Computed values

A sheet of BeZnSi2C2S2 was studied in PET-OMat-S (machine-learned potential) (remark: doubtful: the cell and its end members may not have kept one structure), where its mixing energy relative to isostructural BeSiCS and ZnSiCS sheets equals -14.65 meV atom⁻¹.